Task: estimate the r2SCAN+rVV10 result for a (100)-oriented surface of Nb2Te3 (space group C2/m, No. 12) (Te-terminated, with 2 Te beneath).
Answer: surface formation energy 0.24 J/m^2

Task: estimate the r2SCAN with HSE06 band edges result for a vacancy on the Ba sublattice in ZnBaO2 (space group P3121, No. 152) (under the most favorable growth conditions for the defect) (remark: further charges may be stable).
Answer: defect formation enthalpy with the Fermi energy at midgap 1.42 eV

Q: What does r2SCAN+rVV10 with HSE06 band edges give for a vacancy on the Mo sublattice in ordered W0.5Mo0.5Se2 (space group Cmm2, No. 35) (remark: further charges may be stable)?
A: The (0/-) acceptor level above the valence band is 0.50 eV, the (0/-) acceptor level below the conduction band is 1.00 eV, the (-/2-) double acceptor level above the valence band is 0.94 eV, the (-/2-) double acceptor level below the conduction band is 0.56 eV, the (2-/3-) triple acceptor level above the valence band is 1.37 eV and the (2-/3-) triple acceptor level below the conduction band is 0.13 eV.

Task: estimate the HSE06 hybrid DFT result for a randomly substituted solid solution of Ga0.378Al0.622Sb (space group F-43m, No. 216).
Answer: calculated bandgap energy 1.52 eV

Task: estimate the r2SCAN+U result for the (001) surface of Ag2CuFeF7 (space group C2/c) (ending in half a plane of F over F and F).
Answer: average surface energy 0.36 J/m^2, energy of filled surface states above the top of the valence band 0.19 eV, depth of empty surface states below the conduction band minimum 0.16 eV and average of the principal surface stresses (mean of both faces, tension positive) 0.6 N/m

Task: estimate the r2SCAN meta-GGA result for a (001)-oriented surface of SnPd2 (space group Pnma, No. 62) (Pd-terminated, with Sn beneath).
Answer: direction-averaged surface stress (tensile positive) 3.0 N/m

Task: estimate the r2SCAN with HSE06 band edges result for Si-site La in 3C-SiC (space group F-43m, No. 216) (under the most favorable growth conditions for the defect).
Answer: defect formation enthalpy with the Fermi energy at midgap 6.66 eV

Q: What does r2SCAN meta-GGA give for a (103)-oriented surface of Ir2SrAs2 (space group I4/mmm, No. 139) (Ir-terminated, with As beneath)?
A: The work function φ is 3.91 eV.

Task: estimate the r2SCAN+rVV10 with HSE06 band edges result for a vacancy on the Pb sublattice in rock-salt PbTe (space group Fm-3m, No. 225) (under the most favorable growth conditions for the defect) (remark: further charges may be stable).
Answer: E_f(q = +4, EF = E_VBM) 1.34 eV, E_f(q = +3, EF = E_VBM) 1.19 eV, E_f(q = +2, EF = E_VBM) 1.03 eV, E_f(q = +1, EF = E_VBM) 1.70 eV and E_f(q = -2, EF = E_VBM) 1.19 eV

Task: estimate the r2SCAN with HSE06 band edges result for Cd on S's site in Mg4CdS5 (space group I-4m2) (site 4f at 0 0.5 0.05).
Answer: number of unpaired electrons (q = +3) 1, number of unpaired electrons (q = +2) 0.00, number of unpaired electrons (q = +1) 1, number of unpaired electrons (q = 0) 0.00 and number of unpaired electrons (q = -1) 1

Task: estimate the HSE06 hybrid DFT result for Cl on O's site in Ca4Nb2O9 (space group P21/c) (site 4e at 0.17 0.17 0.55) (remark: further charges may be stable).
Answer: (+/0) donor level above the valence band 4.44 eV and (+/0) donor level below the conduction band 0.51 eV

Q: What does r2SCAN meta-GGA give for a (111)-oriented surface of B2 CdY (space group Pm-3m, No. 221) (terminated by half a layer of Cd, with Y beneath)?
A: The work function φ is 3.25 eV.